Task: estimate the PBEsol result for the band of the O-H stretch of hydrogen-bonded OH bonded to Hf and Si (one mode per cell) at the reacting site before the step O-HfCl3* + H2O → O-HfCl2(OH)* + HCl (earlier: HfCl4 binds at O-H and loses Cl as HCl) on hydroxylated α-cristobalite SiO2(101) (single silanols, 4.9 OH/nm²) (1.6 nm² cell) (remark: such values missed their lab check in r2SCAN+rVV10).
Answer: harm. freq. 3267 cm⁻¹